CdZnO2 in P-4m2 by HSE06 → calculated smallest valence-to-conduction band gap at the same k-point 1.446 eV
Ce$_{3}$ZrO$_{8}$ in C2/c by GGA-PBEsol → V/N 13 A^3/atom
CdNiO2 in Fd-3m by MACE-MPA-0 (machine-learned potential) → G$_{VRH}$ 80.44 GPa, polycrystalline Young's modulus (Hill) 209.0 GPa, single-crystal elastic constant C11 281.0 GPa, single-crystal elastic constant C12 119.8 GPa, single-crystal elastic constant C44 80.36 GPa, ν$_{VRH}$ 0.299
Hf6C5N in P-3m1 by LAK (remark: doubtful: it includes the strain energy of another functional's geometry) → E$_{f}$ -1.2 eV/atom
Na$_{6}$GeTe in P$\bar{6}$m2 by GGA-PBE → density of electronic states g(E) within roughly 0.2 eV on either side of the Fermi level 0.247 states/eV per atom
YGaAl$_{2}$N$_{4}$ in C2/m, [100] axis strained uniaxially by +1% by GGA-PBEsol → calculated smallest valence-to-conduction band gap at the same k-point 1.887 eV
VMn$_{7}$C$_{2}$ in P4/mmm by LDA (remark: doubtful) → unit-cell parameter a 5.182 Å, c-axis length 3.772 Å, ρ$_{calc}$ 7.533 g/cm^3, mean NN distance 1.989 Å
Zn$_{2}$HfSnO$_{6}$ in R3, (0001)-plane biaxial strain: +1% by HSE06@PBE → calculated smallest valence-to-conduction band gap at the same k-point 4.466 eV